## Cu2Pt2IrCo [C2/m]
MACE-MPA-0 (machine-learned potential) results
formation energy: -0.01 eV atom⁻¹